DFT results

[vdW-DF] (111) L12-ordered Fe3Pd surface, 4.2 Å film: density of states within about 0.2 eV of the Fermi level = 1.169 states/eV per atom, spin polarisation near the Fermi level = -78.60 %, largest spin moment on one atom = 2.781 μB